Simulation summary

## monoclinic lithium calcium iodide (Li2CaI4) in No. 12
LC-ωPBE results
remark: without LO-TO splitting
highest Γ-point phonon frequency: 320 1/cm

## CdO in Fm-3m
PBEsol+D3(BJ) results
mean density of states in a window of roughly ±0.4 eV centred on E_F: 0.280 states/eV per atom

## tetragonal ZrAu6Al intermetallic in No. 123
MACE-MPA-0 (machine-learned potential) results
single-crystal elastic constant C44: 19.65 GPa
ν_VRH: 0.447
longitudinal wave speed c_L in a polycrystal: 3.130 km/s
v_t (polycrystal): 0.970 km/s
Debye temperature Θ_D from the average sound velocity: 125.4 K

## trigonal ordered WSe1.25Te0.75 in No. 156
HSEsol results
calculated band gap: 0.88 eV

## trigonal thallium sodium silver selenide (TlNaAg2Se2) in No. 164
PET-MAD-S 1.6 (machine-learned potential) results
E_f: -0.52 eV/atom

## rhombohedral nickel(IV) oxide in No. 166
LDA+U results
softest optical mode frequency at q = 0 (negative if unstable): 553.5 1/cm

## NaLuTe2 in P-3m1
r2SCAN results
directionally averaged hole effective mass (harmonic mean): 0.316 mₑ

## monoclinic Sn2Si2CGe3 in No. 8
LDA results
calculated band gap: 0.00 eV

## Nb2CrMn in Fm-3m
HSE06 results
cell volume per atom: 14.3 Å3/atom

## cubic Ba2SrNa intermetallic in No. 216
PBEsol results
mean density of states in a window of roughly ±0.2 eV centred on E_F: 1.493 states/eV per atom
shear modulus (VRH average): 3.10 GPa
Young's modulus E in the Hill approximation: 8.27 GPa
single-crystal elastic constant C11: 9.52 GPa
single-crystal elastic constant C12: 7.75 GPa
single-crystal elastic constant C44: 6.66 GPa

## HgZn3S2Se2 in Pmm2
r2SCAN results
CBM effective mass: 0.12 mₑ

## MgTiRhGa in F-43m
HSE06 results
calculated direct band gap: 1.839 eV

## rhombohedral tin zirconium chloride (SnZrCl6) in No. 148, +0.8% uniaxial strain along [0001]
DD-r2SCANH results
calculated band gap: 4.09 eV

## In2GaSb3 in I-4m2
PBEsol results
E_f: -0.08 eV/atom

## trigonal MgZn2SSe2 in No. 156
HSE06 results
calculated band gap: 0.77 eV

## MnP-type nickel monogermanide, -1.5% uniaxial strain along [010]
r2SCAN results
maximum distance from Ni to its first-shell neighbors: 2.821 Å
average transverse strain: 0.638 %